Simulation summary

Task: estimate the r2SCAN result for an H atom (neighbours Ga at 1.56 Å (which has 3 O), Zn at 2.08 Å (4 O); nearest O at 2.40 and 2.63 Å) at interstitial H (charge -1; as H on metal; nearest metals Ga at 1.6 Å, Zn at 2.1 Å, In at 2.7 Å, Zn at 3.2 Å and Ga at 3.3 Å) in amorphous mixed oxide of indium, gallium and zinc in the atomic proportions 1:3:6 (remark: such values missed their lab check, which had only other elements; a learned potential made the glass; usually not the lowest form at this charge; includes a lasting rearrangement of the glass).
Answer: ²H quadrupolar coupling constant (C_Q) 0.075 MHz and EFG asymmetry parameter η 0.12

Q: What does PBEsol on r²SCAN+rVV10 geometries give for ferroelectric orthorhombic (Pca2_1) Hf$_{0.5}$Zr$_{0.5}$O$_2$(001) sandwiched between RuAl(110) electrodes under short-circuit conditions (6 cation planes thick, ordered alloy, CsCl-type RuAl strained to fit the film, abrupt single-domain model, polarization counted from cubic fluorite) (remark: the same calculation in HSE06 missed its lab check; the film is so thin that its interfaces distort its middle)?
A: The electron Schottky barrier height with polarization pointing away from the interface is 1.37 eV, the electron injection barrier at the electrode to which the polarization points is 1.28 eV, the Φ$_p$ (P pointing away from the interface) is 2.66 eV and the E$_F$ − E$_V$ at the interface that the polarisation points towards is 2.75 eV.